Computed values

Calculations on CsPd2AsS (Cmcm, orthorhombic) with a learned potential, on a structure that the potential relaxed and DFT didn't yield a volume by a learned potential, on a structure that it relaxed and DFT didn't of 23.60 Å³ per atom, a formation energy by a learned potential, on a structure that it relaxed and DFT didn't of -0.510 eV per atom and an energy above rivals by a learned potential, on a structure that it relaxed and DFT didn't of 246 meV per atom.